compound, space group, system, theory, remark, result
monoclinic Ag7Au3, C2/m, "(110)-oriented surface, 7.8 Å thick film", HSE06, doubtful: it includes the strain energy of another functional's geometry, surface energy 0.94 J m-2
rhombohedral CdCsN3O6, R3, "N_i^{×} center, 33 atoms/cell", r²SCAN+rVV10, -, total spin moment ms of the cell 1 μB; maximum atom-resolved spin moment 0.202 μB
YNi4GaAl2, R-3m, "(11-20) surface, 6.0 Å film", LDA, -, WF 4.57 eV
Ca2YAu3, Cmmm, -, PBEsol, -, volume per atom 22.6 Å³ per atom
Hf2S3Se, -, "neutral Hf vacancy (next to 3 S and 3 Se) in a sheet, 36-atom cell, from the pure elements", PBEsol, -, formation energy E_f 7.52 eV
orthorhombic Nb3TaS8, Immm, -, r²SCAN, -, volume per atom 20.4 Å³ per atom
tetragonal Cu2Hf, I4/mmm, "(110)-oriented surface, 4.6 Å thick film", r²SCAN, -, "near-Fermi-level density of states (DOS, window half-width ≈ 0.2 eV) 0.405 states/eV per atom"
orthorhombic AlCsCl4, Pnma, -, DD-RSH-CAM, -, theoretical widest band gap in the vicinity of the Fermi level 9.497 eV; theoretical ε(lowest unoccupied) − ε(highest occupied) 9.497 eV
TaNb2Si6, C222, -, PET-OMat-S (machine-learned potential), without LO-TO splitting, highest phonon wavenumber at q = 0 (without LO–TO splitting) 391 cm⁻¹
Mn2Si3Ge, Amm2, -, LDA, -, total magnetic moment per atom 0.30 Bohr magnetons per atom
trigonal Zn4SSe3, P3m1, "(11-20)-oriented surface, 9.8 Å thick film", PBEsol, -, conduction band minimum below the vacuum level 3.72 eV
hexagonal Ni6PtCo, P-6m2, -, LDA, -, "near-Fermi-level density of states (DOS, window half-width ≈ 0.4 eV) 1.525 states/eV per atom; spin polarisation near the Fermi level -63.69 %; maximum atom-resolved spin moment 1.803 μB"
tilasite (MgCaAsO4F), -, "Bi_Ca center, 1 of 4 replaced", r²SCAN+rVV10, -, total spin moment ms of the cell 1 μB; maximum atom-resolved spin moment 0.270 μB
triclinic BaI4, P-1, -, PBEsol, -, E_form -1.34 eV atom⁻¹
cubic AlCoRuHf, F-43m, "Sn_Al center, 1 of 8 replaced", HSE06, -, substitution energy 1.46 eV
rhombohedral SnIn5, R32, "(10-10)-oriented surface, 4.9 Å thick film", HSE06, doubtful, "near-Fermi-level density of states (DOS, window half-width ≈ 0.2 eV) 0.335 states/eV per atom"
AuSrP, -, "film, in (100) orientation,, ca. 8 Å thick, in the ordered crystal's own setting, outermost Au sites occupied by Hg", HSE12+SOC, -, theoretical energy band gap 0.00 eV
orthorhombic CuSr2, Pnma, -, PBEsol, -, Debye temperature from elastic wave velocities 170.0 K
tetragonal GaFe6Ge, P4/mmm, -, r²SCAN, -, total magnetic moment per atom 1.74 Bohr magnetons per atom
tetragonal Ti2C, I41/amd, "Ta_Ti center, 1 of 16 replaced", LDA, doubtful: it includes the strain energy of another functional's geometry, substitution energy 0.21 eV
Rb2NaMnH6, P-3m1, -, MACE-MPA-0+D3(BJ) (machine-learned potential), -, volume per atom 16.3 Å³ per atom
orthorhombic InZnNO, Pca21, -, MACE-MPA-0 (machine-learned potential), -, volume per atom 14.3 Å³ per atom
monoclinic Mo5Nb3CN7, Pm, "Nb_Mo^{×} center (site 1 of 5), 32-atom host supercell, chemical potentials taken from the elemental phases", SevenNet-0 (machine-learned potential), -, formation energy E_f -0.50 eV
L12 Co3Ta, -, "Nb_Co center, 1 of 24 replaced", MS-B86bl, doubtful: it includes the strain energy of another functional's geometry, substitution energy 1.60 eV